We ran TPSS on an orthorhombic Pb2CdS3(100) slab (space group Immm, No. 71) (8.0 Å slab) and found that its CBM depth below vacuum is 3.14 eV. When the (11-20) surface of Ge2Te3 (space group R-3m) (6.1 Å film) is calculated with LDA, the vacuum work function is 5.07 eV. When rhombohedral ScGeBiTe4 (space group R3m, No. 160) is calculated with r2SCAN+rVV10, the computed E_gap is 0.89 eV. When the (010) surface of MgSn5Te6 (space group C2/m) (13.2 Å film) is calculated with vdW-DF3-opt1, the CBM depth below vacuum is 4.20 eV. When a 2D sheet of 2H-WS2 (4L) is calculated with r2SCAN+D3(BJ), the cleavage energy is 0.49 J/m^2. We ran GGA-PBEsol on a trigonal CaIr2O6(11-20) slab (space group P-31m, No. 162) (7.9 Å slab) and found that its mean density of states in a window of roughly ±0.2 eV centred on E_F is 0.601 states/eV per atom and its highest spin magnetic moment among all atomic sites is 0.000 μB. When La_Y in hexagonal YNi3Si2 (space group P63/mmc, No. 194) (x_La = 25%) is calculated with SCAN, the mean density of states in a window of roughly ±0.4 eV centred on E_F is 0.555 states/eV per atom. We ran HSE on Pb_Al in trigonal Zr3CuAl3Si2 (space group P31m, No. 157) (1/9 substitution) and found that its mean density of states in a window of roughly ±0.4 eV centred on E_F is 0.309 states/eV per atom. When Rh_Si in A15 Mo3Si (1/8 substitution) is calculated with GGA-PBEsol, the mean density of states in a window of roughly ±0.4 eV centred on E_F is 0.527 states/eV per atom. When a tetragonal CaFeIrP2(100) slab (space group I-4m2, No. 119) (7.8 Å slab) is calculated with GGA-PBEsol, the computed E_gap is 0.00 eV. We ran HSE03 on trigonal HfTa2Cr8Al (space group P3m1, No. 156) and found that its mean density of states in a window of roughly ±0.4 eV centred on E_F is 0.557 states/eV per atom. We ran r²SCAN on Na_Mg (site 1 of 3) in monoclinic ordered Mg0.75Zn0.25O (space group Cm, No. 8) (1/12 substitution) and found that its cell parameter a is 11.77 Å, its cell parameter along the b axis is 3.282 Å, its c is 5.688 Å, its avg. dopant–NN distance (4 neighbors) is 2.181 Å and its relative change in mean atomic volume is 1.730 %. When a hexagonal MgGdAg(10-10) slab (space group P-62m, No. 189) (13.2 Å slab) is calculated with HSE (remark: not the ground state; doubtful: it includes the strain energy of another functional's geometry), the surface energy σ is 1.10 J/m^2. When K substituting for Na in NaAuO2 (space group P21/m) (1 in 8) is calculated with rev-vdW-DF2 (remark: doubtful: it includes the strain energy of another functional's geometry), the substitution energy is -0.05 eV. When monoclinic Y2Ag2Te3S (space group Cm, No. 8) is calculated with r²SCAN, the electron effective mass m* is 0.60 m_e. We ran EV93 on a neutral Bi interstitial in ZrBi (space group P4/nmm) (32-atom cell) and found that its mean density of states in a window of roughly ±0.4 eV centred on E_F is 0.642 states/eV per atom. We ran r²SCAN on a rhombohedral PbSnTe2(11-20) slab (space group R-3m, No. 166) (11.2 Å slab) and found that its surface energy σ is 0.37 J/m^2. We ran r²SCAN on Tl_In in orthorhombic InPb2I5 (space group Fmmm, No. 69) (1/4 substitution) and found that its computed largest gap near E_F is 2.130 eV and its computed energy gap between occupied and unoccupied states is 2.130 eV. When Pt substituting for Pd (next to 3 La and 6 Zn) in La3Pd4Zn4 (space group C2/m) (1 in 12) is calculated with HSE, the mean density of states in a window of roughly ±0.4 eV centred on E_F is 0.448 states/eV per atom. We ran rVV10 on InBi2Te4 (space group R-3m) and found that its computed E_gap is 0.00 eV. When monoclinic Y4N2Br5Cl (space group Cm, No. 8) is calculated with r²SCAN, the formation energy is -2.28 eV atom⁻¹. When the (001) surface of WNiSi (space group Pnma) (10.4 Å film) is calculated with HSE (remark: doubtful: it includes the strain energy of another functional's geometry), the surface energy σ is 2.89 J/m^2. When neutral Se_Te (next to 1 Ga and 2 In) in triclinic InGa7Te2Se6 (space group P1, No. 1) (32-site supercell, all Δμ = 0 relative to the elemental phases) is calculated with HSE06+D3(BJ) (remark: doubtful: it includes the strain energy of another functional's geometry), the formation energy is -0.54 eV. When neutral Ge_Si in orthorhombic Ge3Si2C3 (space group Fmm2, No. 42) (cell size N_atoms = 64) is calculated with HSE, the average outward relaxation of the first-neighbor shell around the defect is 0.078 Å and the largest host-atom relaxation distance is 0.084 Å.